{"compound": "ZrVRu2", "space_group": "Fm-3m", "method": "DFT (PBEsol)", "incompressibility [GPa]": 226}